First-principles data

Formula & Symmetry & Method & Result \\
\hline
Ba2MnNbO6 & No. 15 & r²SCAN+U & barium 5p occupation number per atom 5.9; occupied Ba 5p band center relative to the valence band maximum -11.07 eV; manganese 3d occupation number per atom 4.9; occupied Mn 3d band center relative to the valence band maximum -3.76 eV; niobium 4d occupation number per atom 2.6; occupied Nb 4d band center relative to the valence band maximum -4.26 eV \\
AgCrO4 & No. 12 & r²SCAN+rVV10 & silver 4d occupation number per atom 9.3; occupied Ag 4d band center relative to the valence band maximum -2.81 eV; chromium 3d occupation number per atom 3.9; occupied Cr 3d band center relative to the valence band maximum -4.28 eV; oxygen 2p occupation number per atom 4.7; occupied O 2p band center relative to the valence band maximum -3.10 eV \\
RuPdZnAl & No. 216 & r2SCAN meta-GGA & aluminum 3p occupation number per atom 2.3; mean energy of the filled aluminum 3p states measured from the Fermi level -3.82 eV \\
Ca2LaRuO6 & Pc & r2SCAN meta-GGA & oxygen 2p occupation number per atom 5.0; occupied O 2p band center relative to the valence band maximum -2.41 eV \\
HfZr6Zn2 & No. 2 & r2SCAN meta-GGA & hafnium 5d occupation number per atom 3.1; mean energy of the filled hafnium 5d states measured from the Fermi level -1.49 eV; zirconium 4d occupation number per atom 3.3; mean energy of the filled zirconium 4d states measured from the Fermi level -1.32 eV; zinc 3d occupation number per atom 9.9; mean energy of the filled zinc 3d states measured from the Fermi level -6.97 eV \\
MgNi2IrO6 & R3 & r²SCAN+U & nickel 3d occupation number per atom 8.2; occupied Ni 3d band center relative to the valence band maximum -3.06 eV; iridium 5d occupation number per atom 6.1; occupied Ir 5d band center relative to the valence band maximum -4.82 eV; oxygen 2p occupation number per atom 5.1; occupied O 2p band center relative to the valence band maximum -3.62 eV \\
Sc2Fe2C3 & No. 12 & r2SCAN meta-GGA & scandium 3d occupation number per atom 1.8; iron 3d occupation number per atom 6.6; mean energy of the filled iron 3d states measured from the Fermi level -3.08 eV; carbon 2p occupation number per atom 3.4; mean energy of the filled carbon 2p states measured from the Fermi level -3.94 eV \\
YRhPtZn & No. 216 & r2SCAN meta-GGA & yttrium 4d occupation number per atom 2.3; mean energy of the filled yttrium 4d states measured from the Fermi level -3.33 eV; rhodium 4d occupation number per atom 8.6; mean energy of the filled rhodium 4d states measured from the Fermi level -2.34 eV; platinum 5d occupation number per atom 9.1; mean energy of the filled platinum 5d states measured from the Fermi level -3.72 eV \\
Ca6In5 & No. 71 & r2SCAN meta-GGA & indium 5s occupation number per atom 1.6; mean energy of the filled indium 5s states measured from the Fermi level -5.20 eV; indium 5p occupation number per atom 2.9; mean energy of the filled indium 5p states measured from the Fermi level -1.36 eV \\
Pt3Zn2Al & No. 65 & r2SCAN meta-GGA & platinum 5d occupation number per atom 9.2; mean energy of the filled platinum 5d states measured from the Fermi level -3.99 eV; zinc 3d occupation number per atom 10; mean energy of the filled zinc 3d states measured from the Fermi level -7.75 eV; aluminum 3p occupation number per atom 2.4; mean energy of the filled aluminum 3p states measured from the Fermi level -5.20 eV \\
LaMnC2 & No. 9 & r2SCAN meta-GGA & carbon 2p occupation number per atom 3.2; mean energy of the filled carbon 2p states measured from the Fermi level -4.68 eV \\
TaRh2Ir8 & No. 12 & r2SCAN meta-GGA & tantalum 5d occupation number per atom 3.9; mean energy of the filled tantalum 5d states measured from the Fermi level -3.84 eV; rhodium 4d occupation number per atom 8.2; mean energy of the filled rhodium 4d states measured from the Fermi level -3.19 eV; iridium 5d occupation number per atom 7.8; mean energy of the filled iridium 5d states measured from the Fermi level -3.70 eV \\
Ca2Ti2O5Se2 & C2/m & r2SCAN meta-GGA & titanium 3d occupation number per atom 2.0; occupied Ti 3d band center relative to the valence band maximum -5.29 eV; oxygen 2p occupation number per atom 5.0; occupied O 2p band center relative to the valence band maximum -4.38 eV; selenium 4p occupation number per atom 4.7; occupied Se 4p band center relative to the valence band maximum -2.46 eV \\
LaInGaSn & Pmmm & r2SCAN meta-GGA & indium 5p occupation number per atom 1.7; mean energy of the filled indium 5p states measured from the Fermi level -2.89 eV; gallium 4s occupation number per atom 1.3; mean energy of the filled gallium 4s states measured from the Fermi level -5.39 eV; gallium 4p occupation number per atom 1.7; mean energy of the filled gallium 4p states measured from the Fermi level -2.40 eV \\
ScCuSn & No. 186 & r2SCAN meta-GGA & scandium 3d occupation number per atom 1.9; mean energy of the filled scandium 3d states measured from the Fermi level -2.21 eV; copper 3d occupation number per atom 9.7; mean energy of the filled copper 3d states measured from the Fermi level -3.66 eV; tin 5s occupation number per atom 1.4; mean energy of the filled tin 5s states measured from the Fermi level -8.18 eV \\
MgNi2Sn & No. 194 & r2SCAN meta-GGA & nickel 3d occupation number per atom 9.0; mean energy of the filled nickel 3d states measured from the Fermi level -1.68 eV; tin 5s occupation number per atom 1.6; mean energy of the filled tin 5s states measured from the Fermi level -8.12 eV; tin 5p occupation number per atom 3.3; mean energy of the filled tin 5p states measured from the Fermi level -3.69 eV \\